Calculated properties

OH-terminated amorphous SiO₂ (4.1 OH nm⁻²), band of the bend of OH bonded to Hf and Si (the lower in wavenumber of 2 such; one mode per cell) at the reacting site before the step (O)2HfCl2* + H2O → (O)2HfCl(OH)* + HCl (earlier: HfCl4 binds at O-H and loses Cl as HCl, then the grafted group loses Cl as HCl to another O-H), slab model with a cell area of 1.5 nm² by DFT (PBEsol) (remark: not checked against measurements; one small patch, and a learned potential made the glass; less sure, as it couples to atoms that were held) => integrated IR absorption intensity per cell, polarised along the surface normal 10 km/mol